Simulation summary

crystal & symmetry & system & functional & remark & substitution energy E_sub [eV] \\
\hline
pyrochlore Tl2Pt2O7 & - & germanium on the thallium site (GeTl), substituted fraction x = 1/8 & HSE & doubtful: it includes the strain energy of another functional's geometry & -0.25 \\
Cu3P2O8 & R3, no. 146 & silicon on the phosphorus site (SiP) (site 2 of 2), substituted fraction x = 1/4 & r²SCAN & not the ground state & 1.05 \\
Sr3TaAl2O9 & P-3m1, no. 164 & zinc on the aluminum site (ZnAl), substituted fraction x = 1/6 & r²SCAN & - & 6.76 \\
SrAg2Te2 & I4/mmm, no. 139 & selenium on the tellurium site (SeTe), substituted fraction x = 1/18 & HSE & - & -0.20 \\
tetragonal zircon BiVO4 & I41/amd & Al substituting for V, 1 in 6 & BEEF-vdW & - & 3.62 \\
Ir2ZnGa & Fm-3m & Cd substituting for Ga, 1 in 8 & r²SCAN & - & 2.00 \\
Cd4SSe3 & P3m1, no. 156 & mercury on the cadmium site (HgCd) (site 3 of 8), substituted fraction x = 1/24 & r²SCAN & - & 1.06 \\
Mg2SiO4 & Cmc21 & Lu substituting for Mg (4-fold site), 1 in 12 & DFT-LDA & doubtful: it includes the strain energy of another functional's geometry & 1.67 \\
A15 Ti3Pt & - & gold on the platinum site (AuPt), substituted fraction x = 1/8 & PET-OMat-S (machine-learned potential) & - & 1.24 \\
CdZnSeTe & Pmn21, no. 31 & indium on the zinc site (InZn), substituted fraction x = 1/8 & DFT-LDA & doubtful: it includes the strain energy of another functional's geometry & 0.78 \\
MgScRhZn & F-43m, no. 216 & copper on the rhodium site (CuRh), substituted fraction x = 1/8 & r²SCAN & - & 0.90 \\
Cr3Si-type Mo3Sn & - & copper on the molybdenum site (CuMo), substituted fraction x = 1/24 & r²SCAN & - & 1.31 \\
Sc4As3Se & Pm-3m, no. 221 & chlorine on the selenium site (ClSe), substituted fraction x = 1/4 & SG4 & - & 0.72 \\
HfNiSi2 & P4/nmm, no. 129 & gold on the nickel site (AuNi), substituted fraction x = 1/8 & r²SCAN & - & 1.65 \\
silver indium diselenide (AgInSe2) & R-3m, no. 166 & cobalt on the silver site (CoAg), substituted fraction x = 1/7 & HSE & doubtful: it includes the strain energy of another functional's geometry & 1.19 \\
Mg3Pt12Ge & P4/mmm & Cu substituting for Mg (site 1 of 2), 1 in 6 & SevenNet-0 (machine-learned potential) & - & 2.01 \\